DFT results

With r²SCAN molecular dynamics, we obtain for one impact of a neutral 6.8 eV Xe atom on bare Pt(111) (incident at 30° from the normal, on a line that passes 1.34 Å from Pt at the top and 1.09 Å from Pt at the top, slab at 0 K, depths below the host's highest atom, negative above it) (remark: one trajectory, not a mean) a distance from the projectile to the nearest atom at 1.3 fs of 4.45 Å, a distance from the projectile to the nearest atom at 24 fs of 3.77 Å, a distance from the projectile to the nearest atom at 44.4 fs of 3.16 Å, a distance from the projectile to the nearest atom at 64.9 fs of 2.59 Å, a distance from the projectile to the nearest atom at 87.4 fs of 2.15 Å and a distance from the projectile to the nearest atom at 93 fs of 2.13 Å.
Calculations on one impact of a neutral 25 eV He atom on bare W(100) (incident along the normal, on a line that passes 1.08 Å from W at the top and 1.44 Å from W 1.5 Å below the top, slab at 0 K, depths below the host's highest atom, negative above it) with r²SCAN molecular dynamics (remark: one trajectory, not a mean) yield a distance from the projectile to the nearest atom at 0.4 fs of 3.49 Å, a distance from the projectile to the nearest atom at 2.2 fs of 2.88 Å, a distance from the projectile to the nearest atom at 4.1 fs of 2.29 Å, a distance from the projectile to the nearest atom at 6 fs of 1.75 Å, a distance from the projectile to the nearest atom at 8 fs of 1.33 Å and a distance from the projectile to the nearest atom at 10.2 fs of 1.36 Å.
With r²SCAN molecular dynamics, we obtain for one impact of a neutral 25 eV Ar atom on adsorbate-free monoclinic HfO₂(-111) (target at 0 K, bombarded at normal incidence, line of incidence 0.80 Å from O (1.2 Å below the surface) and 1.59 Å from Hf (1.2 Å below), depth zero at the highest host atom, negative on the vacuum side) (remark: one trajectory, not a mean) a distance from the projectile to the nearest atom at 1.2 fs of 3.72 Å, a distance from the projectile to the nearest atom at 7.1 fs of 3.23 Å, a distance from the projectile to the nearest atom at 13 fs of 2.81 Å, a distance from the projectile to the nearest atom at 19 fs of 2.30 Å, a distance from the projectile to the nearest atom at 25.3 fs of 1.81 Å and a distance from the projectile to the nearest atom at 33.5 fs of 1.84 Å.
With r²SCAN molecular dynamics, we obtain for one impact of a neutral 56 eV Ar atom on graphite(0001) surface (0° off-normal, 0 K slab, initial line of flight 0.70 and 0.72 Å from two C atoms of the top layer, depth z positive into the slab from the outermost host atom) (remark: one trajectory, not a mean) a distance from the projectile to the nearest atom at 0.8 fs of 3.39 Å, a distance from the projectile to the nearest atom at 4.7 fs of 2.76 Å, a distance from the projectile to the nearest atom at 8.7 fs of 2.15 Å, a distance from the projectile to the nearest atom at 13 fs of 1.62 Å, a distance from the projectile to the nearest atom at 17 fs of 1.39 Å and a distance from the projectile to the nearest atom at 18.2 fs of 1.39 Å.
With r²SCAN molecular dynamics, we obtain for one impact of a neutral 25 eV Ar atom on (100)-oriented silicon with 13.5 × 10¹⁴ fluorine atoms/cm² added to its bare p(2×2) asymmetric-dimer surface (incident along the normal, aimed at a point 0.1 Å from the highest Si atom, on a line that passes 1.30 Å from F 0.8 Å above the top and 1.50 Å from F 0.6 Å above the top, slab at 0 K, depths below the host's highest atom, negative above it) (remark: one trajectory, not a mean) a distance from the projectile to the nearest atom at 60 fs of 2.74 Å, a distance from the projectile to the nearest atom at 81.4 fs of 2.72 Å, a distance from the projectile to the nearest atom at 102.4 fs of 3.11 Å and a distance from the projectile to the nearest atom at 123.1 fs of 3.65 Å.
With r²SCAN molecular dynamics, we obtain for one impact of a neutral 15 eV Ar atom on a-SiO₂ surface model carrying 1.4 free OH per square nanometre (incident along the normal, aimed at a point 0.1 Å from the highest Si atom, on a line that passes 1.28 Å from O at the top and 1.96 Å from H 0.1 Å above the top, slab at 0 K, depths below the host's highest atom, negative above it) (remark: one trajectory, not a mean; a learned potential made the glass) a distance from the projectile to the nearest atom at 64.3 fs of 2.60 Å, a distance from the projectile to the nearest atom at 82.3 fs of 3.38 Å, a distance from the projectile to the nearest atom at 100.3 fs of 3.56 Å and a distance from the projectile to the nearest atom at 118.3 fs of 3.67 Å.
Calculations on one impact of a neutral 15 eV Ar atom on clean Cu(111) (incident perpendicular to a 0 K slab, targeted 0.1 Å from the middle of the widest opening between the top atoms, undeflected path passing 1.36 Å from one top Cu atom and 1.47 Å from another, depths positive below and negative above the uppermost host atom) with r²SCAN molecular dynamics (remark: one trajectory, not a mean) yield a distance from the projectile to the nearest atom at 1.3 fs of 3.98 Å, a distance from the projectile to the nearest atom at 8.9 fs of 3.38 Å, a distance from the projectile to the nearest atom at 16.6 fs of 2.80 Å, a distance from the projectile to the nearest atom at 24.5 fs of 2.26 Å, a distance from the projectile to the nearest atom at 33.3 fs of 1.83 Å and a distance from the projectile to the nearest atom at 37.8 fs of 1.74 Å.
With r²SCAN molecular dynamics, we obtain for one impact of a neutral 25 eV F atom on clean Mo(110) (normal incidence, aimed 0.1 Å from the topmost Mo atom, impact parameters 0.10 Å to top-layer Mo and 1.47 Å to Mo lying 2.1 Å below the top, slab temperature 0 K, depth measured from the topmost host atom (negative above it)) (remark: one trajectory, not a mean) a distance from the projectile to the nearest atom at 0.5 fs of 3.06 Å, a distance from the projectile to the nearest atom at 4.3 fs of 2.43 Å, a distance from the projectile to the nearest atom at 7.9 fs of 1.79 Å, a distance from the projectile to the nearest atom at 12.8 fs of 1.16 Å, a distance from the projectile to the nearest atom at 19.7 fs of 2.07 Å and a distance from the projectile to the nearest atom at 24.8 fs of 2.95 Å.